Calculated properties

According to r²SCAN+rVV10, the band of the antisymmetric Mo-Cl stretch of Cl bonded to Mo (one mode per cell) at the reacting site after the step O-MoCl4* + H2S → O-MoCl3(SH)* + HCl (earlier: MoCl5 binds at O-H and loses Cl as HCl) on α-cristobalite SiO2(101) surface with 4.9 single silanol groups per nm² (cell covering 1.6 square nanometres) (remark: not checked against measurements; the product may have lower forms; less sure, as it couples to atoms that were held) has an infrared intensity per cell for polarization perpendicular to the surface of 7.7 km/mol.
At the r2SCAN meta-GGA level, diffusion of the pair of substitutional S and a vacancy on Si sites along the coincidence interface of tetragonal MoSi2(110) with N-terminated WC-type TaN(0001) (4:9 coincidence cell, rotation angle 0.1°, TaN strained by 2.8% and 2.5%) (remark: this method missed its lab check; an idealized interface) shows an energy change on moving the defect from bulk MoSi2 to the boundary (negative if energetically favourable) of -1.38 eV.
At the HSE06 ΔSCF on r²SCAN+rVV10 geometries level, a C atom (in CH3; bonded to 3 H, and to Si of the surface) of reacted SiMe3Cl (split into C2H6ClSi (on C and Si) and CH3 (on Si)) on bare (11-20) face of 4H-SiC (adsorbed at a surface density of 0.93 × 10¹⁴ per cm²) (remark: not checked against measurements; other products may be lower) shows a core-level shift (CLS) of C 1s relative to the C atom with 3 H and one Si as nearest neighbors in the free Me3SiCl molecule of -1.38 eV.
At the ωB97M-V//ωB97X-D3(BJ) (ωB97X-V for some structures) level, the gas-phase formation of WH(CH3)5 and BH2CH3 from W(CH3)6 and BH3 via ligand exchange shows an Eckart κ(T) for the highest transition state at T = 100 °C of 1, an Eckart κ(T) for the highest transition state at T = 200 °C of 1, an Eckart κ(T) for the highest transition state at T = 300 °C of 1 and an Eckart κ(T) for the highest transition state at T = 400 °C of 1.
At the transition-state theory on HSE06-D3(BJ)//r²SCAN+rVV10 with a ωB97M-V cluster correction level, the reaction N-Zr(C5H5)(NMe2)2* + N2H4 → N-Zr(C5H5)(NMe2)(NHNH2)* + HNMe2 (co-reactant's ligand exchange; following N-H* + ZrCp(NMe2)3 → N-Zr(C5H5)(NMe2)2* + HNMe2; the grafted Zr is bonded to one NH of the surface) on NH2/NH-terminated β-Si3N4(0001) (6.0 and 6.0 nm⁻², respectively) (calculated in a cell of 1.50 square nanometers) (remark: r2SCAN+rVV10 missed its lab check on barriers) shows a log10(r/s⁻¹) per free site from the gas at 1 Torr and 100 °C of -3.8, a log10(r/s⁻¹) per free site from the gas at 1 Torr and 200 °C of -2.7, a log10(r/s⁻¹) per free site from the gas at 1 Torr and 300 °C of -1.9, a log10(r/s⁻¹) per free site from the gas at 1 Torr and 400 °C of -1.3, a log10(k/s⁻¹) from the adsorbed state at 100 °C of 0.8 and a log10(k/s⁻¹) from the adsorbed state at 200 °C of 3.1.
According to harmonic transition-state theory on optB88-vdW//rev-vdW-DF2, the reaction Ir(CH2CHCHCH2)(Cp)* → Ir(Cp)* + CH2CHCHCH2* on Ir(111) precovered with 1.9 (Cp) per nm² (1.61 nm² of surface per periodic cell) (remark: the same calculation in rev-vdW-DF2 missed its lab check on clean surfaces' barriers; the layer has a lower arrangement that the search missed; DFT didn't follow the whole path; may be too fast, as any rise to the separated fragments isn't counted) has a log10(k1/s⁻¹), forward step, T = 200 °C of 0.9, a log10(k1/s⁻¹), forward step, T = 300 °C of 3.2, a log10(k1/s⁻¹), forward step, T = 400 °C of 4.8 and a log10 of the reactive sticking probability at 300 °C, assuming no blocking by the layer of -5.2.
At the RPBE-D3//r²SCAN+rVV10 level, octafluorocyclobutane adsorbed on hydroxylated bixbyite In2O3(111), with 3.4 bridging OH per nm² (molecular adsorption, coverage 0.56 nm⁻²) (remark: not checked against measurements) shows an E_slab+ads − E_slab − E_ads,free of -0.31 eV.
At the ωB97M-V//ωB97X-D3(BJ) level, gaseous Mg(tBu)2 (name: bis(tert-butyl)magnesium) shows an energy change of the cation on relaxation from the neutral geometry of -0.43 eV.
According to HSE06 hybrid DFT, HfO2:Al,Mo (6.25 and 3.12 cat%, respectively) in the monoclinic P21/c phase (unstressed, disorder represented by a single Hf29Al2MoO64 quasirandom cell) has an average clamped static dielectric constant of 17.9, a lowest principal static dielectric constant at constant strain of 14.9, an intermediate principal static dielectric constant at constant strain of 18.3 and a greatest principal value of the static relative permittivity tensor at zero strain change of 20.5.
At the HSE06-D3(BJ)//r²SCAN+rVV10 with a ωB97M-V cluster correction level, the etch step (*C)3CH + O(g) → (*C)3C• + OH(g) (O• taking H) on diamond(111) with every top-layer C capped by a single H (simulation cell with a 0.88 nm² cross-section parallel to the surface) (remark: r2SCAN+rVV10 missed its lab check on barriers; a spin crossing wasn't calculated; no saddle was found; other bonds change too; semilocal DFT tends to lower or remove radicals' barriers; the barrier from the intact adsorbed state is unknown) shows an effective activation energy Ea,eff (largest uphill climb from any state to a later one, desorption included) of 4.43 eV.
At the r²SCAN-D4/SMD//B3LYP-D4 level, the aqueous oxidation of the Si-Si bond of SiH2F-SiH3 (a cluster model of silicon) by H2O2 with HF (3 further explicit waters, etchant at 1 mol/L, its parts already together, one-step oxidation) (remark: this method missed its lab check; the change with temperature is unreliable) shows a log10 of the Eyring rate constant per bond (s⁻¹) at 80 °C and 1 M preassociated etchant of 5.6.
At the TASK level, missing O atom with N added, near the boundary of amorphous Al2O3 on amorphous InGa3Zn2O8 (in the amorphous Al2O3, 1.2 Å away from interface 1) (remark: one site in one model; one charge is only metastable; the glass itself may hold the carrier; the passivant doesn't stay bonded at the defect; includes a wider rearrangement of the stack; an unsure charge correction; the same calculation in HSE06 missed its lab check) shows an E(+5/+4) − EV, with EV of amorphous InGa3Zn2O8 of -0.23 eV.
According to LAK on r²SCAN geometries, a Ga atom (bonded to 5 O; 3.48 Å from the defect) at an O vacancy with one H 2.3 Å away (charge -1; as H on metal; the missing O was bonded to 2 In and 2 Ga; the metals nearest to the vacant site are In at 1.8 Å, Ga at 2.2 Å, In at 2.4 Å, Ga at 2.4 Å and In at 2.8 Å) in amorphous In-Ga-Zn oxide (In:Ga:Zn = 3:2:1) (remark: such values missed their lab check; a learned potential made the glass; metals trap two of the electrons, and in HSE06 such forms are almost never as stable as charge +1; the sign means little, as η is near 1) has a ⁷¹Ga QCC (C_Q) of -20.2 MHz.
At the G0W0@ωB97X-D3(BJ)//ωB97X-D3(BJ) level, gaseous SiH(CF3) (name: hydrido(trifluoromethyl)silicon) shows an ionisation energy of occupied level 1, counted from the highest, degenerate levels grouped of 10.2 eV, an ionisation energy of occupied level 2, counted from the highest, degenerate levels grouped of 12.4 eV, an ionisation energy of occupied level 3, counted from the highest, degenerate levels grouped of 15.1 eV, an ionisation energy of occupied level 4, counted from the highest, degenerate levels grouped of 15.7 eV, an ionisation energy of occupied level 5, counted from the highest, degenerate levels grouped of 16.5 eV and an ionisation energy of occupied level 6, counted from the highest, degenerate levels grouped of 16.7 eV.
According to PBEsol on r²SCAN+rVV10 geometries, a shorted capacitor of wurtzite Al0.86Sc0.14N (0001) between N-ended WN(0001) electrodes (8 cation planes thick, ordered alloy with zigzag chains of the rarer cation, NiAs-type WN strained to fit the film, abrupt single-domain model) (remark: the same calculation in r2SCAN+rVV10 missed its lab check; an electrode reconstructed; includes any change in the interface's bonding) has a change in electron Schottky barrier height on polarization reversal (P away from minus toward the electrode) of -0.28 eV.
At the r2SCAN meta-GGA level, cobalt diffusion via vacancies in cubic NiSi2 (nickel disilicide) (Fm-3m, No. 225) (replacing nickel, with a nickel-site vacancy as its partner) shows a Bader charge on Co at the saddle point of -0.60 e, a local magnetic moment on Co in the transition state of 0 Bohr magnetons, a relaxation volume at the saddle point of 0.2 Å3, a shortest Co-Si interatomic distance at the saddle point of 2.18 Å and a shortest Co-Ni interatomic distance at the saddle point of 2.70 Å.
According to HSE06 on r²SCAN geometries, an O atom (bonded to 2 In and 2 Ga; 2.52 Å from the defect) at an O vacancy holding two H (charge 0; as two H on metals; the missing O was bonded to 2 In and 2 Ga; nearest metals In at 1.9 Å, Ga at 2.1 Å, In at 2.1 Å, Ga at 2.9 Å and Ga at 3.4 Å) in amorphous In-Ga-O with In:Ga = 2:1 (remark: such values missed their lab check; a learned potential made the glass; includes a lasting rearrangement of the glass) has a NQCC C_Q for ¹⁷O of 0.77 MHz.
According to LAK on r²SCAN geometries, a Ga atom (bonded to 5 O at 1.84 to 1.99 Å) in amorphous In-Ga-O with In:Ga = 1:5 (no defects, quench #7) (remark: such values missed their lab check; a learned potential made the glass) has a ⁷¹Ga QCC (C_Q) of -10.7 MHz.
According to r²SCAN+rVV10, the Mg_6 cluster supported on bare rutile TiO2(110) (most stable three-dimensional or standing geometry) (remark: depends on the slab's thickness) has a shortest intracluster Mg–Mg distance of 2.78 Å, a closest contact with a surface O atom of 1.92 Å, a total Hirshfeld spin moment of the cluster of 0.0 Bohr magnetons and an E_adh, frozen free-cluster reference (positive = bound) of 10.84 eV.
At the LC-ωPBE-D3(BJ)/SMD//B3LYP-D4 level, OH⁻-induced Ge-H bond rupture in the GeH(SiH3)2-H cluster of SiGe, with N(CH3)4⁺, in water (3 additional explicit water molecules, 1 M preassociated etchant, direct pathway without an adduct, not the lowest pathway found) (remark: this method missed its lab check; ωB97M-V's barriers for Ge and SiGe are far above those from measured etch rates) shows a maximum Gibbs energy rise from the reactants or any minimum to a later transition state at 25 °C of 125.6 kJ mol⁻¹.
According to r2SCAN meta-GGA, the N(i) defect in cubic Ni3Al (trinickel aluminide) (Pm-3m, No. 221) (P_N2 = 1 bar, solid solution only, compounds not considered) (remark: not checked against measurements; run without spin, though r2SCAN would give the crystal moments; beyond the dilute limit, so only a formal value) has a base-10 logarithm of the solid solubility of nitrogen at 100 °C in atoms per matrix atom of -1.8.
According to ωB97X-D3(BJ), the transition state of the gas-phase silylation Ni(tmeda)Cl2 + SiH2Cl2 → Ni(SiHCl2)(tmeda)Cl + HCl (singlet path; tmeda: tetramethylethylenediamine) (remark: spin-contaminated) has an absolute net spin density on the first-reactant fragment of 0.06.
At the r²SCAN+rVV10 level, the band of the rock of CH3 bonded to N (mixed with the antisymmetric N-C stretch of CH3 bonded to N; the 3rd highest in wavenumber of 3 such; one mode per cell) at the reacting site after the step SiMe3(NMe2) → SiMe3* + NMe2* on bare monoclinic ZrO2(-111) (1.3 nm² cell) (remark: the product may have lower forms) shows a band composition (share of the assigned motion) of 44 %.
According to TASK, a regular Ge-Si bond near the SiO2/Ge(001) interface (a-SiO2 side, 0.2 Å from interface 2, local coordination 2 Ge + 1 O + 1 Si) (remark: one site in one model; one charge is only metastable; includes a wider rearrangement of the stack; the defect moves or rebonds away from this site; a lower state of another sort isn't counted; not converged with the cell's size; the same calculation in HSE06 missed its lab check) has a thermodynamic transition level ε(+2/0) relative to the Ge valence band maximum of -0.70 eV.